Simulation summary

InFeIr$_2$ (space group No. 225) by r²SCAN → density of states within about 0.2 eV of the Fermi level 0.694 states/eV per atom, mean Fermi velocity 2.600 10⁵ m/s, spin polarisation near the Fermi level -40.09 %, elastic constant C11 187.8 GPa, elastic constant C12 240.7 GPa, elastic constant C44 107.7 GPa
TiIr (space group No. 123), under uniaxial strain of -1.6% in the [001] direction by PBEsol → density of states within about 0.2 eV of the Fermi level 0.974 states/eV per atom, mean Fermi velocity 4.251 10⁵ m/s, uniaxial stress, positive in tension -3.500 GPa